DFT results

PET-MAD-S 1.6 (machine-learned potential) gives the (100) surface of GeSi5 (Imm2) (5.8 Å film, hydrogen-capped) a surface energy relative to the bulk and H2 molecules of 0.269 J/m². r²SCAN predicts that the (100) surface of Ge2Si (Imma) (7.9 Å film, hydrogen-capped) has a surface energy relative to the bulk and H2 molecules of 0.267 J/m². PBEsol gives the (11-20) surface of SnGe3 (R3m) (6.3 Å film, hydrogen-capped) a surface energy relative to the bulk and H2 molecules of 0.359 J/m². PET-OMat-S (machine-learned potential) gives the (0001) surface of 4H-germanium (P6_3/mmc) (13.4 Å film, hydrogen-capped) a surface energy relative to the bulk and H2 molecules of 0.220 J/m². PBEsol predicts that the (10-10) surface of wurtzite tin carbide (9.2 Å film, hydrogen-capped) has a surface energy relative to the bulk and H2 molecules of -0.166 J/m². PBE gives the (0001) surface of SiGe (P-6m2) (12.9 Å film, hydrogen-capped) (remark: doubtful: it includes the strain energy of another functional's geometry) a surface energy relative to the bulk and H2 molecules of 0.265 J/m². rev-vdW-DF2 gives the (10-10) surface of wurtzite silicon carbide (5.3 Å film, hydrogen-capped) (remark: doubtful: it includes the strain energy of another functional's geometry) a surface energy relative to the bulk and H2 molecules of 0.195 J/m². PBEsol predicts that the (010) surface of SnSi2 (Imm2) (18.6 Å film, hydrogen-capped) (remark: doubtful: it includes the strain energy of another functional's geometry) has a surface energy relative to the bulk and H2 molecules of 0.327 J/m². MACE-MPA-0 (machine-learned potential) gives the (11-20) surface of Ge3Si (P3m1) (4.0 Å film, hydrogen-capped) a surface energy relative to the bulk and H2 molecules of 0.197 J/m². PET-MAD-S 1.6 (machine-learned potential) predicts that the (111) surface of c-silicon (12.6 Å film, hydrogen-capped) has a surface energy relative to the bulk and H2 molecules of 0.205 J/m². LDA predicts that the (001) surface of SnGe (Pmma) (12.3 Å film, hydrogen-capped) has a surface energy relative to the bulk and H2 molecules of 0.526 J/m². r²SCAN gives the (111) surface of C (Fd-3m) (4.1 Å film, hydrogen-capped) a surface energy relative to the bulk and H2 molecules of -0.939 J/m². PET-OMAD-S (machine-learned potential) predicts that the (110) surface of Ge2Si3 (C2/m) (7.7 Å film, hydrogen-capped) has a surface energy relative to the bulk and H2 molecules of 0.229 J/m². PBEsol predicts that the (010) surface of SnGeSi4 (Imm2) (12.0 Å film, hydrogen-capped) has a surface energy relative to the bulk and H2 molecules of 0.189 J/m². MS2 predicts that the (100) surface of GeSi2 (C2/m) (11.8 Å film, hydrogen-capped) (remark: doubtful: it includes the strain energy of another functional's geometry) has a surface energy relative to the bulk and H2 molecules of 0.139 J/m². LDA gives the (110) surface of alpha-tin (4.6 Å film, hydrogen-capped) a surface energy relative to the bulk and H2 molecules of 0.320 J/m².